PBEsol ΔSCF on r2SCAN+rVV10 geometries run on bare a-InGaZnO4 surface, O atom (bonded to H and O; donating an H bond to O) of intact adsorbed H2O2, areal coverage of 0.86 per square nanometer (remark: its lab check passed, but had no case like this; one small patch, and a learned potential made the glass; at best metastable, as a reacted form is lower; less sure, as electrons probably drifted into a level that the hole pulls down) finished: O 1s XPS binding energy referred to the vacuum level of the surface before adsorption and calibrated to a single measured peak = 538.57 eV, ΔEB(O 1s) relative to the substrate line = 2.48 eV